Q: What does HSE06 give for Be3Mg5S6Se2 in P3m1?
A: The computed VBM–CBM gap is 3.58 eV.